Calculated properties

Calculations on substitutional selenium on the boron site in w-boron nitride [P6$_3$mc] (substituted fraction x = 1/24) with PBEsol yield a net spin magnetisation per cell of 1 μ_B and a maximum site-projected spin moment of 0.184 μ_B. With rMS-RPBEl, we obtain for neutral interstitial copper in CaRuO$_4$ [I4$_1$] (24 atoms/cell) a net spin magnetisation per cell of 1 μ_B and a maximum site-projected spin moment of 1.022 μ_B.